DFT results

According to optPBE-vdW, trigonal LaPdCd (#157) has an electronic DOS in a window of about ±0.4 eV centered on the Fermi energy of 0.726 states/eV per atom.

According to HSEsol, monoclinic HfSeTe (#8) (remark: doubtful: the average over energy may be far from the value at the Fermi level itself, and can even change the other way) has an electronic DOS in a window of about ±0.4 eV centered on the Fermi energy of 0.084 states/eV per atom.

At the rVV10 level, a neutral Te-site vacancy in rhombohedral MnNiSTe (#160) (cell size N_atoms = 28) shows an electronic DOS in a window of about ±0.4 eV centered on the Fermi energy of 0.638 states/eV per atom, an electron spin polarization in an energy window around E_F of 34.89 %, a net spin magnetisation per cell of 22.87 μ_B and a maximum local spin moment of 3.610 μ_B.

According to GGA-PBEsol, Cu substituting for Fe in WFeCo2 (P4/mmm) (1 in 8) has an electronic DOS in a window of about ±0.4 eV centered on the Fermi energy of 0.927 states/eV per atom.

According to GGA-PBEsol, orthorhombic Nb4Cr4Sn (#44) has an electronic DOS in a window of about ±0.4 eV centered on the Fermi energy of 0.896 states/eV per atom and an alloy formation enthalpy from the I4/mmm parent compounds Nb8Sn and Cr8Sn of 59.21 meV per atom.

According to HSE, L12 Ni3In has an electronic DOS in a window of about ±0.4 eV centered on the Fermi energy of 0.316 states/eV per atom and a maximum local spin moment of 0.563 μ_B.

At the GGA-PBEsol level, a neutral Zn-site vacancy (site 2 of 3) in tetragonal Y2AgZn4Al3 (#115) (cell size N_atoms = 30) shows an electronic DOS in a window of about ±0.4 eV centered on the Fermi energy of 0.462 states/eV per atom.

At the r²SCAN level, NbIr3 (R-3m) shows an electronic DOS in a window of about ±0.4 eV centered on the Fermi energy of 0.390 states/eV per atom, a polycrystalline shear modulus in the Voigt-Reuss-Hill approximation of 225.7 GPa, a VRH Young's modulus of 554.1 GPa, an elastic stiffness constant C11 of 665.6 GPa, an elastic stiffness constant C12 of 192.2 GPa and an elastic stiffness constant C13 of 160.1 GPa.

At the GAM level, neutral antisite Ag on the Hf sublattice (site 1 of 2) in tetragonal Hf3Pd12Ag (#123) (cell size N_atoms = 32) (remark: doubtful) shows an electronic DOS in a window of about ±0.4 eV centered on the Fermi energy of 0.689 states/eV per atom.

According to PBEsol+SOC, cubic CuTeSe (#198) has an electronic DOS in a window of about ±0.4 eV centered on the Fermi energy of 0.607 states/eV per atom.

According to BLYP, a Bi-for-As substitution (next to 3 Pd and 6 Zr) in trigonal ZrPdAs (#157) (1 of 9 replaced) (remark: doubtful: the average over energy may be far from the value at the Fermi level itself, and can even change the other way) has an electronic DOS in a window of about ±0.4 eV centered on the Fermi energy of 0.615 states/eV per atom.

According to HSE, a neutral C-site vacancy in rhombohedral V2CGe (#160) (cell size N_atoms = 28) has an electronic DOS in a window of about ±0.4 eV centered on the Fermi energy of 0.392 states/eV per atom.

According to MS1, a neutral H interstitial in PtAgF6 (R-3) (32-atom cell) has an electronic DOS in a window of about ±0.4 eV centered on the Fermi energy of 0.576 states/eV per atom.

According to HSE, Mo substituting for Cr (12-fold site) in Cr5P4 (I4/m) (1 in 15) has an electronic DOS in a window of about ±0.4 eV centered on the Fermi energy of 0.341 states/eV per atom.

According to rMGGAC, Cu substituting for Si in Fe3Si (Fm-3m) (25% Cu) has an electronic DOS in a window of about ±0.4 eV centered on the Fermi energy of 0.710 states/eV per atom, an electron spin polarization in an energy window around E_F of -52.27 %, a net spin magnetisation per cell of 29.16 μ_B and a maximum local spin moment of 2.609 μ_B.

At the r²SCAN level, triclinic ordered PtS0.25Se1.25Te0.5 (#1) shows an electronic DOS in a window of about ±0.4 eV centered on the Fermi energy of 0.264 states/eV per atom.